Calculated properties

TiHfN in Cmmm, Zr substitutional on Hf, 1 out of 8
functional: WC
average DOS within approximately ±0.4 eV of the Fermi level: 0.481 states/eV per atom

NaZnSb (sodium zinc antimonide), (100) film, thickness ≈ 9 Å
functional: GGA-PBE
electron affinity: 3.30 eV

WHfO5 in Pmma, neutral vacancy on the O sublattice (site 4 of 4), 28-atom host supercell, chemical potentials taken from the elemental phases
functional: GGA-PBE
defect formation enthalpy ΔH_f: 4.93 eV

m-hafnia (001) surface, 5.2 Å thick film
functional: HSE06@PBE
electron affinity: 2.22 eV
expt.: HfO2 (phase not stated): electron affinity = 2.7 eV